DFT results

Co$_2$Pt, thin (001)-oriented layer, ~11 Å thick, outermost Co replaced by Rh by WC (remark: doubtful) => density of states within about 0.2 eV of the Fermi energy 1.391 states/eV per atom, spin polarization near the Fermi level -45.53 %
AlY4Cl5 (space group C2/m) by PET-MAD-S 1.6 (machine-learned potential) => ΔH$_f$ -1.85 eV per atom
AuInBi (space group C2/m), tin on the bismuth site ($\mathrm{Sn_{Bi}}$), 1 in every 8 substituted by DFT-HSE06 => density of states within about 0.4 eV of the Fermi energy 0.329 states/eV per atom
RbAgZnSe$_2$ (space group C2/m), cadmium on the silver site ($\mathrm{Cd_{Ag}}$), 1 in every 6 substituted by DFT-HSE06 (remark: doubtful: it includes the strain energy of another functional's geometry) => substitutional energy 1.10 eV
La$_2$Ni$_2$Sn (space group P4/mbm) by r2SCAN-L => density of states within about 0.2 eV of the Fermi energy 0.726 states/eV per atom
L12 YPd3 (space group Pm-3m), (111) surface, 11.7 Å film by MEAM (force field) => surface formation energy 2.45 J/m2
Ga$_5$AlN$_4$As$_2$ (space group Cm), phosphorus on the nitrogen site ($\mathrm{P_{N}}$) (site 2 of 4), 1 in every 12 substituted by r2SCAN+D3(BJ)-ATM => substitutional energy -0.25 eV
SrGe$_2$O$_5$ (space group P$\bar{1}$) by DFT (LDA) => V/N 11.5 Å^3/atom